DFT results

BaSnF₄, point defect Vac_Sn× in a sheet, 24-atom cell, from the pure elements by PBE+D3 → ΔE_f 4.03 eV
Hf₃ZrGe₂Si₆ (C2, No. 5) by PBE (remark: doubtful: it includes the strain energy of another functional's geometry) → excess enthalpy over a mechanical mixture of C2 Hf₂GeSi₃ and C2 Zr₂GeSi₃ -0.209 meV atom⁻¹
Sn₂GePb(11-20) slab (P3m1, No. 156), 6.9 Å film by PBE → electron work function 4.16 eV
Co₄HfZrSi₃Ge (Amm2, No. 38) by PBEsol → N(E) within ~0.4 eV of E_F 0.595 states/eV per atom, excess enthalpy over a mechanical mixture of Cmmm Co₄HfZrSi₄ and Cmmm Co₄HfZrGe₄ 1.627 meV atom⁻¹